crystal; case; theory; remark; lattice thermal conductivity at 300 K (with only the defect's force-constant change) [W/(m K)]
indium arsenide; Ta_In, q = +2, n_def = 1 × 10²⁰ cm⁻³, no scattering by free carriers; HSE06 (partly with r2SCAN force constants) + T-matrix and Boltzmann transport; "the same calculation in r2SCAN missed its lab check on dopants that give free carriers; the defect's scattering is probably a little low; the change in the bonds probably reaches beyond the atoms calculated; from a small supercell, whose images affect the defect strongly"; 14.9